DFT results

RPBE//r2SCAN+rVV10 predicts that the reaction Al(CH3)2* → AlCH3* + CH3(g) (desorption of a radical) at a surface Sb atom on otherwise clean GaSb(110) (1.58 nm² cell) (remark: not checked against measurements; includes a rearrangement of the surface) has a desorption energy of 2.08 eV. RPBE//r2SCAN+rVV10 predicts that the reaction Cl* → Cl(g) (desorption of a radical) at a surface As adatom on otherwise clean InAs(111)B-2×2 (next to an unterminated As atom, 1.92 nm² supercell) (remark: not checked against measurements) has a desorption energy of 1.44 eV.